Simulation summary

| Formula | Symmetry | Case | Theory | Remark | Total spin magnetic moment of the cell [μB] | Largest local spin magnetic moment μ_spin [μB] |
|---|---|---|---|---|---|---|
| CaLaCuSe₂Te | Cmcm | As incorporated on the Te sublattice (As_Te), substitution level 1/6 | r²SCAN+rVV10 | doubtful: the moment doesn't fit the electron count, so bands are partly filled on this k-mesh | 0.652 | 0.121 |
| Rh2O3(II)-type Fe₂O₃ | - | Co incorporated on the Fe sublattice (Co_Fe), substitution level 1/16 | r2SCAN meta-GGA | - | 75 | 4.082 |